First-principles data

Within LAK with a full core hole on r²SCAN geometries, an O atom (neighbours Ga at 1.81 Å (which has 4 O), Ga at 1.82 Å (4 O), Zn at 1.96 Å (4 O)) in amorphous InGaZnO4 (defect-free, quenched sample 3, 1 eV broadening, energy scale calibrated to ZnO's measured peak) (remark: such values missed their lab check; a learned potential made the glass) is found to have an O K-edge absorption onset at a cross section of 0.25 Mb of 532.85 eV, an O K-edge absorption centroid position in the 528–548 eV window of 538.91 eV, a X-ray absorption peak energy Ep (O K edge, 1st of 2 peaks) of 536.0 eV and an O K-edge NEXAFS peak energy (2nd peak out of 2) of 538.1 eV. An O atom (in CH4O2S, which has no bond to the surface; bonded to H and S; donating an H bond to O) of reacted MeSO3H (split into CH4O2S (with no bond to the surface) and O (on Si)) on (2×1)-reconstructed Si(100) surface with one Si–OH and one Si–H per dimer, all Si–OH on the same side of the row (areal coverage of 0.85 per square nanometer) was studied in r²SCAN+rVV10 (remark: other products may be lower), where its O-H bond distance equals 0.98 Å, its O-S bond distance equals 1.64 Å, its H-bond distance between its own H and the accepting O atom equals 1.87 Å and its height relative to the topmost heavy atom of the surface before adsorption equals 2.3 Å. (benzene)(1,3-cyclohexadiene)ruthenium adsorbed on a full inhibitor layer of bis(dimethylamino)dimethylsilane (bound by SiMe2(NMe2)2 + H* → SiC4H12N* + C2H7N; 0.7 per nm²) on methylated amorphous SiO2 (a model of SiOCH), with 2.8 Si-CH3 and 1.4 OH per nm² (1.45 nm² cell) was studied in r²SCAN+rVV10 (remark: not checked against measurements; one patch of a glass that a learned potential made; the slab may have a lower form), where its energy of molecular adsorption, with negative values meaning bound equals -0.67 eV. polar o-HfO2 with 6.25% of the cations replaced by Bi and 1.56% of the O sites left vacant as compensation (zero external stress, random alloy modelled by one Hf30Bi2O63 SQS) was studied in r²SCAN (remark: not checked against measurements), where its a-axis length equals 5.282 Å, its unit-cell dimension along the b axis equals 5.047 Å and its c equals 5.093 Å. The reaction C2F3O2* → C2F3O* + O* at a full inhibitor layer of CF3COOH (bound by CF3COOH → C2O2F3* + ½ H2; 6.3 per nm²) on clean Ru(0001) (1.57 nm² periodic slab model) was studied in RPBE//r²SCAN+rVV10 (remark: r2SCAN+rVV10 missed its lab check on layers' densities and losses), where its activation energy equals 1.57 eV. Within LDA, beryllium-doped wurtzite ZnO (16.7% of cation sites) (σ = 0, monodomain, single SQS configuration, Zn40Be8O48) (remark: not checked against measurements) is found to have an elastic constant C11 of 241 GPa, an elastic constant C12 of 138 GPa, an elastic constant C13 of 122 GPa, an elastic constant C33 of 261 GPa and an elastic constant C44 of 47 GPa. A surface Mo atom (bonded to 2 O and 10 Mo, and to O of the adsorbate; 1.1 Å below the adsorbate-free surface's top heavy atom) beside intact adsorbed OH on 0.5 ML O(3-fold hollow)/Mo(110)-(2×1) (areal coverage of 0.89 per square nanometer) was studied in RPBE ΔSCF on r²SCAN+rVV10 geometries, where its Mo 3d5/2 BE (vs. EF, one-point calibration to experiment) equals 228.37 eV and its ΔBE(Mo 3d5/2) vs. the substrate peak equals 0.48 eV. Within PBEsol (partly with r²SCAN force constants) + T-matrix and Boltzmann transport, P on Ga's site in zinc-blende GaAs [F-43m] (charge +1, 1 unpaired electron, no free-carrier scattering) (remark: the same calculation in r2SCAN missed its lab check on dopants that give free carriers; the defect's scattering is probably a little low; leaves out scattering by the defect's spin or reorientation; from a small supercell, whose images affect the defect strongly) is found to have a concentration of defects at which the phonon thermal conductivity at 300 K falls by 10% of 6.4e+18 cm^-3 and a concentration of defects at which the phonon thermal conductivity at 300 K falls by 50% of 1.2e+20 cm^-3. Within binary-encounter-Bethe (BEB) theory on Hartree-Fock orbitals with an ωB97M-V threshold, gaseous TaCl5(NH3) (name: amminepentachlorotantalum) (remark: not checked against measurements; its ionization threshold is unsure; Hartree-Fock's electronic state may differ from DFT's) is found to have an electron-impact TICS at 100 eV of 20.7 Å², an electron-impact TICS at 200 eV of 16.3 Å², an electron-impact TICS at 500 eV of 9.47 Å² and an electron-impact TICS at 1000 eV of 5.71 Å². NbI2 adsorbed on Si-terminated NbSi2(10-12) was studied in RPBE//rev-vdW-DF2 (remark: the same calculation in rev-vdW-DF2 missed its lab check; the surface itself rearranges), where its ΔEf (vs. Nb(s), HI(g), H2(g)) equals -2.78 eV. Within B3LYP-D4/C-PCM with no outer waters, the [Nb(C6H5O7)(OH)3]⁻ anion in water (distorted octahedral, singlet, ligand bound by 1 alcohol O and 2 carboxyl O, protonated at carboxyl O; ligand, in any protonation state: citrate) is found to have a bond length from Nb to the ligand's alcohol O of 1.953 Å, a shortest Nb–O(carboxyl) bond length of 2.141 Å, a length of the longest niobium–carboxyl oxygen bond of 2.189 Å, a minimum niobium–oxygen bond length to an OH ligand of 1.911 Å and a longest Nb–O(hydroxo) distance of 1.916 Å. The reaction N(surface) + 3 HF(g) → 3 F(surface) + NH3(g) on (0001) face of β-Si3N4, starting from 6.0 F nm⁻² and 6.0 NH nm⁻², following replacement of 2.7 N nm⁻² at a ratio of 3 F per N (in-plane supercell area: 1.50 nm2) was studied in RPBE//r²SCAN+rVV10 (remark: not checked against measurements; a rebuilt layer, which a real surface needn't reach; this coverage is unstable against its neighbours, or a lower structure was missed), where its average ΔE of reaction over the coverage range from zero to the present coverage equals -1.77 eV and its ΔEr averaged over the coverage interval starting at 2.0 nm⁻² and ending at this coverage equals -0.78 eV. A recoiling Si atom in SiC [P63mc] (4H polytype, on one of the polytype's inequivalent sites, bonded to 4 C, 192-atom cell at 0 K, kicked along [0.83 -1 0.17 -0.06], 51° from pointing at a bonded neighbour, on a line that passes 0.6 Å from the C atom 3.6 Å ahead, one trajectory after a recoil of 51.4 eV) was studied in PBEsol on r²SCAN geometries (remark: not checked against measurements), where its stored defect energy after relaxation equals 9.62 eV. Within harmonic transition-state theory on RPBE//rev-vdW-DF2, Al–Cl bond cleavage (Al(CH3CH(CH2)CH3)2Cl* → Al(CH3CH(CH2)CH3)2* + Cl*) on the Al/Sc termination of Al3Sc(111) (remark: no saddle, as the path falls straight to the products) is found to have a log10 of the forward rate coefficient in s⁻¹ at 200 °C of 10.0, a log10 of the forward rate coefficient in s⁻¹ at 300 °C of 10.5, a log10 of the forward rate coefficient in s⁻¹ at 400 °C of 10.8, a base-10 logarithm of the per-site reverse rate constant in s⁻¹ at 300 °C and unit coverages of 8.6 and a log10 of the reactive sticking probability at 300 °C of -6.2. a 5-layer stack of WSe2 in AbA CaC AcA CaC AcA stacking (site order: bottom to top, uppercase = anion) was studied in rev-vdW-DF2 with spin-orbit coupling (remark: not checked against measurements), where its V_2 − V_1 (mean electrostatic potential at each layer's atoms, layers numbered from the bottom) equals 60.0 mV, its V_3 − V_2 (mean electrostatic potential at each layer's atoms, layers numbered from the bottom) equals 0.6 mV, its V_4 − V_3 (mean electrostatic potential at each layer's atoms, layers numbered from the bottom) equals -0.1 mV and its V_5 − V_4 (mean electrostatic potential at each layer's atoms, layers numbered from the bottom) equals -9.3 mV. Within r²SCAN+rVV10, the ligand transfer F* + Al(C2H5)3 → C2H5* + AlF(C2H5)2, which hands C2H5 to a top Hf atom (originally bonded to 5 F and 1 O) on non-crystalline HfO2 with 6.7 F atoms per square nanometre (in-plane supercell area: 1.19 nm2) (remark: not checked against measurements; one patch of a glass that a learned potential made; the surface is metastable, as it has a lower form) is found to have an energy of adsorption before the reaction step (negative if bound) of -1.64 eV, a net reaction energy including product desorption, relative to the separated reactants of 0.12 eV, a ΔE from separated reactants to adsorbed products, prior to desorption of -1.83 eV and a ΔE_des of the gaseous product of 1.94 eV. Within one-shot HSE06 on r²SCAN+rVV10 orbitals and geometries, a polar o-phase (Pca21) Hf0.5Zr0.5O2 (111) film with 4 layers of metal ions and vacuum on both sides (4 H2O adsorbed per side and 1 H⁺ moved to the negative side from the positive side for every 45 Å², alternately stacked Hf and Zr planes, polar direction parallel to c) (remark: not checked against measurements) is found to have a surface energy σ (mean of both faces, relative to the crystal and free H2O at 0 K) of -0.2 J m-2, a relative energy ΔE taking the bulk m-phase (P21/c) and isolated H2O at 0 K as zero of 7.3 meV per cation, a relative energy of the parent bulk polymorph, referenced to bulk monoclinic P21/c of 66.1 meV per cation and a total adsorption energy E_ads of H2O per cell, referenced to the clean film (negative = exothermic) of -8.131 eV. Within optB88-vdW//rev-vdW-DF2, the reaction H2* → 2 H* on Si-terminated tetragonal MoSi2(112) precovered with 3.2 CH per nm² (periodic surface cell of 1.24 square nanometres) (remark: the same calculation in rev-vdW-DF2 missed its lab check on clean surfaces' barriers; the surface itself rearranges; it binds differently on the clean surface) is found to have a change in apparent activation energy relative to the clean surface, both measured from the gas phase of -0.17 eV. a vacancy of W in free-standing monolayer WSSe (Janus 2H) was studied in HSE (remark: a charge is only barely stable; such values missed their lab check), where its charge-state transition level (0/+) referenced to the VBM equals 0.08 eV, its charge-state transition level (0/+) under the CBM equals 2.16 eV, its charge-state transition energy E(+1/0) on the absolute vacuum scale equals -5.73 eV, its charge-state transition level (2-/-) referenced to the VBM equals 2.20 eV, its charge-state transition level (2-/-) under the CBM equals 0.04 eV and its charge-state transition energy E(-1/-2) on the absolute vacuum scale equals -3.61 eV. An In atom (bonded to 5 O; 3.76 Å from the defect) at an O vacancy holding one H (charge +1; as H on metal; the missing O was bonded to 2 In and 2 Zn; nearest metals Zn at 2.2 Å, In at 2.2 Å, Zn at 2.6 Å, Zn at 2.6 Å and In at 2.7 Å) in amorphous InGaZnO_x (In/Ga/Zn molar ratio 5/1/6) was studied in HSE06 on r²SCAN geometries (remark: such values missed their lab check, which had only other elements; a learned potential made the glass), where its ¹¹⁵In C_Q equals 168 MHz. Within RPBE//rev-vdW-DF2, dissociation of adsorbed Ti(C2H5)Br3 into adsorbed Ti(C2H4)Br3 and an adsorbed H atom on Al-terminated γ-TiAl(110) (remark: this method puts whole depositions too far uphill) is found to have a ΔEr (each adsorbed species calculated separately) of 0.26 eV. Within CCSD(T)//ωB97X-D3(BJ), the gas-phase dissociation Ru(C2H4)(CO)2 → Ru(CO)2 + C2H4 (remark: not checked against measurements) is found to have a bond dissociation energy D_0 of 1.53 eV. gaseous GeH2(PMe3) (name: dihydrido(trimethylphosphine)germanium) was studied in B2GP-PLYP-D3(BJ)//ωB97X-D3(BJ) (remark: not checked against measurements), where its vertical IP equals 7.52 eV and its adiabatic ionization potential equals 6.73 eV. Within B2GP-PLYP-D3(BJ)//ωB97X-D3(BJ), dissociative electron ionisation of isolated BH3(CO) (products: BH3, CO⁺, 2 e⁻) (remark: not checked against measurements) is found to have a 0 K thermochemical threshold energy of 15.04 eV.